Simulation summary

Compound & Space group & System & Functional & Remark & Result & measured \\
\hline
BaLa2MgO5 & I4/mcm & (112) surface & r2SCAN+rVV10 & about 1.0 eV less on a face of like energy & semilocal ionization energy 4.85 eV; electron affinity at the semilocal level 0.92 eV & - \\
(110) KInTe$_{2}$ surface & I4/mcm & - & r2SCAN+rVV10 & - & semilocal ionization energy 3.45 eV; electron affinity at the semilocal level 2.16 eV & - \\
CaNb$_{2}$O$_{6}$ (calcium metaniobate) & Fm-3m & (100) surface, atoms: as cut & r2SCAN+rVV10 & - & semilocal ionization energy 5.87 eV; electron affinity at the semilocal level 3.90 eV & - \\
(010) CaSn$_{2}$O$_{3}$ surface & Pnma & - & r2SCAN+rVV10 & - & semilocal ionization energy 4.97 eV; electron affinity at the semilocal level 3.29 eV & - \\
(11-22) BiAlTeO$_{6}$ surface & P312 & - & r2SCAN+rVV10 & - & semilocal ionization energy 6.71 eV; electron affinity at the semilocal level 3.62 eV & - \\
(201) weberite-type La$_{3}$TaO$_{7}$ surface & - & - & DFT (r2SCAN) & from the mean of two faces 0.3 eV apart & semilocal ionization energy 6.30 eV; electron affinity at the semilocal level 2.32 eV & - \\
BaS3 & P-421m & (100) surface & DFT (r2SCAN) & - & semilocal ionization energy 5.46 eV; electron affinity at the semilocal level 3.67 eV & - \\
(100) CuAu-ordered GaAlAs$_{2}$ surface & P-4m2 & - & r2SCAN+rVV10 & - & semilocal ionization energy 5.37 eV; electron affinity at the semilocal level 3.90 eV & - \\
K$_{2}$ZnF$_{4}$ (potassium tetrafluorozincate) & I4/mmm & (110) surface & r2SCAN+rVV10 & - & semilocal ionization energy 7.05 eV; electron affinity at the semilocal level 2.00 eV & - \\
(110) chalcopyrite copper gallium sulfide surface & - & - & r2SCAN+D3 & - & semilocal ionization energy 5.34 eV; electron affinity at the semilocal level 4.00 eV & - \\
Ra3V4O13 & C2/c & (20-1) surface & DFT (r2SCAN) & - & semilocal ionization energy 7.64 eV; electron affinity at the semilocal level 4.28 eV & - \\
MgIn2S4 & P4122 & (210) surface & r2SCAN+rVV10 & about 0.5 eV less on a face of like energy & semilocal ionization energy 6.72 eV; electron affinity at the semilocal level 5.10 eV & - \\
(0001) In$_{2}$SnBr$_{6}$ surface & R3 & - & r2SCAN+rVV10 & - & semilocal ionization energy 6.23 eV; electron affinity at the semilocal level 4.12 eV & - \\
Aurivillius-phase SrBi2Ta2O9 & Cmc21 & (110) surface & r2SCAN+rVV10 & - & semilocal ionization energy 6.82 eV; electron affinity at the semilocal level 3.88 eV & SrBi2Ta2O9 (Cmc21): electron affinity 3.4 eV (film, XPS) \\
(100) MgZnS$_{2}$ surface & P-4m2 & atoms: as cut & r2SCAN+rVV10 & from the mean of two faces 1.0 eV apart & semilocal ionization energy 5.63 eV; electron affinity at the semilocal level 2.41 eV & - \\
(10-14) Ca$_{2}$Mg(CO$_{3}$)$_{3}$ surface & P-3c1 & - & r2SCAN+rVV10 & - & semilocal ionization energy 6.68 eV; electron affinity at the semilocal level 1.07 eV & - \\
(11-24) Sr$_{3}$(BO$_{3}$)As surface & P6$_{3}$/mmc & - & r2SCAN+rVV10 & - & semilocal ionization energy 3.46 eV; electron affinity at the semilocal level 1.01 eV & - \\
(01-18) SrCa$_{3}$O$_{4}$ surface & R-3m & - & DFT (r2SCAN) & - & semilocal ionization energy 4.20 eV; electron affinity at the semilocal level 0.22 eV & - \\
(110) AgMgGaTe$_{3}$ surface & C222$_{1}$ & - & r2SCAN+rVV10 & about 0.4 eV more on a face of like energy & semilocal ionization energy 5.06 eV; electron affinity at the semilocal level 3.57 eV & - \\
(110) Zn$_{4}$TeSe$_{2}$S surface & I-42m & - & r2SCAN+D3 & - & semilocal ionization energy 5.80 eV; electron affinity at the semilocal level 3.85 eV & - \\
Bi2OSe2 & R-3m & (0001) surface & r2SCAN+rVV10 & - & semilocal ionization energy 5.32 eV; electron affinity at the semilocal level 5.10 eV & - \\
(001) Na$_{2}$PdF$_{5}$ surface & P2$_{1}$/c & - & r2SCAN+rVV10 & about 1.2 eV more on a face of like energy & semilocal ionization energy 5.64 eV; electron affinity at the semilocal level 4.35 eV & - \\
Ba3SrTi4O12 & I4mm & (100) surface, atoms: as cut, against: Si & r2SCAN+rVV10 & - & semilocal ionization energy 4.84 eV; electron affinity at the semilocal level 2.59 eV; semilocal conduction band offset relative to Si 1.98 eV; VBO relative to Si (non-hybrid DFT, positive for a VBM below that of Si) -0.47 eV; minimum band offset relative to Si (semilocal DFT) -0.47 eV & - \\
(100) double perovskite Ba$_{2}$NiMoO$_{6}$ surface & Fm-3m & - & r2SCAN+U+rVV10 & from the mean of two faces 2.7 eV apart; about 1.8 eV less on a face of like energy & semilocal ionization energy 5.58 eV; electron affinity at the semilocal level 2.84 eV & - \\